First-principles data

According to r²SCAN molecular dynamics, one impact of a neutral 50 eV Ar atom on (2×1)-reconstructed silicon (100) surface with one chlorine atom bonded to each dimer atom (incident at 75° from the normal, on a line that passes 1.52 Å from Cl 1.9 Å above the top and 0.90 Å from Cl 1.9 Å above the top, slab at 0 K, depths below the host's highest atom, negative above it) (remark: one trajectory, not a mean) has a projectile depth at 0.8 fs of -5.55 Å, a projectile depth at 5 fs of -5.38 Å, a projectile depth at 9.2 fs of -5.21 Å, a projectile depth at 13.4 fs of -5.05 Å, a projectile depth at 17.6 fs of -4.88 Å and a projectile depth at 21.7 fs of -4.71 Å. At the r²SCAN molecular dynamics level, one impact of a neutral 8 eV He atom on pristine tungsten (100) surface (incident along the normal, on a line that passes 1.36 Å from W at the top and 1.23 Å from W 1.5 Å below the top, slab at 0 K, depths below the host's highest atom, negative above it) (remark: one trajectory, not a mean) shows a projectile depth at 25.4 fs of 0.34 Å, a projectile depth at 31 fs of 0.14 Å, a projectile depth at 38.9 fs of -0.63 Å, a projectile depth at 46.7 fs of -1.74 Å, a projectile depth at 50.3 fs of -2.32 Å and a projectile depth at 57.5 fs of -3.48 Å.